Computed values

NTiZr (Cmmm, #65) (-1% uniaxial strain along [010]) was studied in PBE, where its average volume per atom equals 14 A^3/atom.

Within PBEsol, SnSi3 (P3m1) (+0.8% uniaxial strain along [11-20]) (remark: doubtful: it includes the strain energy of another functional's geometry) is found to have an E(ε) − E(0) of -0.199 meV/atom.

A sheet of TlI (+4.5% biaxial strain in its plane) was studied in r2SCAN, where its mean nearest-neighbor separation equals 3.239 Å, its vertical height h between the lowest and highest atoms equals 3.324 Å, its shortest Tl–neighbor distance in the first coordination shell equals 3.239 Å and its maximum first-shell bond length around thallium equals 3.668 Å.

Sn (tin) (Pm-3m, #221) was studied in AM05, where its theoretical electronic band gap equals 0.0 eV. Measurements on Sn (α (gray tin)) find a band gap of 0.0 eV.

Ba2LaNbO6 (P4/mmm, #123) was studied in MS2 (remark: doubtful: it includes the strain energy of another functional's geometry), where its formation energy from the elements equals -3.0 eV/atom.

Within PBEsol, O4RuTi (Pmn2_1, #31) (-2.25% uniaxial strain along [001]) is found to have a theoretical electronic band gap of 0.0 eV.

Cu2GaMnTe4 (I-4, #82) (-1.6% biaxial strain in the (001) plane) was studied in PBEsol, where its out-of-plane strain normal to (001) equals 2.234 %.

Si4Ti3Zr (Pm, #6) was studied in MACE-MPA-0 (machine-learned potential), where its average volume per atom equals 16 A^3/atom.

Within LDA, NaBa4Bi3O (I4/mcm) is found to have an electron band mass of 0.42 m₀.

Al3GaN4 (Cm, #8) was studied in PBE, where its ρ equals 3.931 g/cm³, its mean nearest-neighbor separation equals 1.909 Å, its cell parameter a equals 11.53 Å, its lattice constant b equals 3.150 Å, its lattice constant c equals 5.453 Å and its lattice angle β of the conventional cell equals 118.2 deg.

Within PET-OMat-S (machine-learned potential), Ba3Nb4Pb3S16 (C2/m, #12) is found to have a minimum optical phonon frequency ω_min at the Γ point (imaginary modes negative) of -39.94 cm-1.

Ag2NbO6Ta (R-3, #148) was studied in PBE, where its directionally averaged hole effective mass (harmonic mean) equals 1.903 m₀.